Q: What does HSE06 give for Ca2(CN2)F2 (P-1)?
A: The heat of formation is -2.20 eV/atom.

Q: What does r2SCAN+rVV10 give for ZnIn2I4 (P2_1)?
A: The heat of formation is -0.57 eV/atom.

Task: estimate the LDA result for HfTcSi (P-62m).
Answer: heat of formation -0.92 eV/atom

Q: What does r2SCAN+rVV10 give for Cs4Ag3AuI8 (Pm)?
A: The heat of formation is -0.98 eV/atom.

Q: What does r2SCAN give for Mg3Al2Si6O18 (Cccm)?
A: The heat of formation is -3.08 eV/atom.

Task: estimate the r2SCAN result for Li2VCl6 (P-31m).
Answer: heat of formation -1.63 eV/atom

Q: What does r2SCAN give for Li3ZnSbO5 (Cm)?
A: The heat of formation is -1.87 eV/atom.

Task: estimate the HSE06 result for BaPbSi2O6 (Fm-3m).
Answer: heat of formation -2.17 eV/atom

Task: estimate the r2SCAN+rVV10 result for K3Pd2AuH7 (Pmmm).
Answer: heat of formation -0.24 eV/atom

Task: estimate the r2SCAN result for BaSrPdO3 (Imm2).
Answer: heat of formation -2.22 eV/atom

Task: estimate the r2SCAN result for BaSbO3 (R-3).
Answer: heat of formation -2.20 eV/atom

Q: What does r2SCAN give for Mo2OsB2 (Pnnm)?
A: The heat of formation is -0.37 eV/atom.

Task: estimate the r2SCAN result for RbLiTe (P4/nmm).
Answer: heat of formation -1.25 eV/atom

Task: estimate the r2SCAN result for MgHfRh2 (Fm-3m).
Answer: heat of formation -0.91 eV/atom

Task: estimate the r2SCAN result for Y4SiBi2Br (I4/mmm).
Answer: heat of formation -1.12 eV/atom

Q: What does PBEsol give for Sc4Se4S (I4/m)?
A: The heat of formation is -1.80 eV/atom.